formula  system  theory  remark  result
S-doped SiGe (F-43m, 3.7×10²⁰ cm⁻³, 1.56% of Si sites substituted)  ordered alloy, periodic array of neutral dopants, at the undoped r2SCAN lattice, site symmetry -43m, no spin-orbit coupling  HSE06 on r²SCAN geometries  not checked against measurements; another form is close in energy, and other methods may prefer it; its carriers are neither clearly free nor bound  doped-to-undoped conduction band velocity ratio at the filling level for one electron per dopant, corrected for supercell band folding 0.97; unfolded conduction band (CB) weight at the Fermi level for an electron density equal to the dopant density 82 %; S-projected weight of the conduction band at the E_F expected for one electron per dopant 2.7 %; projected weight of the undoped conduction band on the atom to be replaced, at the level one electron per dopant would reach 0.7 %
F-43m phase of GaP with Sn-for-Ga substitution at 6.25% of the Ga positions (doping level 1.5×10²¹ cm⁻³)  periodic array of neutral dopants, at the undoped r2SCAN lattice, no spin-orbit coupling  LAK on r²SCAN geometries  not checked against measurements  ratio of doped to pristine band group velocity at the Fermi level, with supercell folding corrected for 0.98; Bloch character of the unfolded band at the Fermi energy 85 %; Sn character of the band at the Fermi surface 14 %; host band weight on the substitution site before doping (at the Fermi surface) 3.8 %
Ia-3 In2O3 containing 1.9×10²¹ I atoms/cm³ in place of 4.17% of the O atoms  periodic array of neutral dopants, at the undoped r2SCAN lattice, no spin-orbit coupling  HSE06 on r²SCAN geometries  not checked against measurements  ratio of doped to pristine band group velocity at the Fermi level, with supercell folding corrected for 1.01; Bloch character of the unfolded band at the Fermi energy 88 %; I character of the band at the Fermi surface 3.4 %; host band weight on the substitution site before doping (at the Fermi surface) 2.0 %